Simulation summary

PBEsol gives the band of the bend of OH bonded to Si (the 2nd highest in wavenumber of 3 such; one mode per cell) at the reacting site before the step Mg-O-H* + HfCl4 → Mg-O-HfCl3* + HCl (earlier: MgCp2 binds at O-H and loses Cp as CpH, then H2O replaces the grafted group's Cp with OH, releasing CpH) on α-cristobalite SiO2(101) surface with 4.9 single silanol groups per nm² (1.6 nm² supercell) (remark: not checked against measurements; other bonds also changed, which the equation doesn't show; rough, from few k-points) an infrared intensity (per cell, summed over both in-plane directions) of 90 km/mol.